DFT results

Q: What does DFT-r2SCAN give for orthorhombic Ba5Si6 (barium silicide) (Cmmm)?
A: The elastic modulus c44 is 21.2 GPa, the elastic modulus c55 is 45.0 GPa and the elastic modulus c66 is 10.3 GPa.